With LAK on r2SCAN geometries, we obtain for Bi-doped 4H-SiC (P6₃mc, 0.781% of Si sites substituted, 3.8×10²⁰ cm⁻³) (dopants: neutral and periodic, site: quasi-cubic, neighbors: 4 C, lattice: undoped r2SCAN, site symmetry: 3m, SOC: off) (remark: not checked against measurements; another form is close in energy, and other methods may prefer it) a calculated band centre of the majority-spin Bi s impurity band in the band gap above the VBM of 2.62 eV, a calculated E − EV at the bottom of the majority-spin Bi s gap level of 2.40 eV, a calculated upper band edge of the in-gap Bi s level (majority spin) above the VB edge of 2.73 eV, an electron filling of the spin-majority Bi s-derived gap level of 96 % and a Bi site projection of the spin-majority Bi s-derived gap state of 31 %.